{"compound": "Zn₂SSe", "space_group": "P-4m2, no. 115", "system": "+3% biaxial strain in the (100) plane, other dimensions held", "method": "PBEsol", "remark": "without LO-TO splitting", "highest zone-center phonon [cm⁻¹]": 262}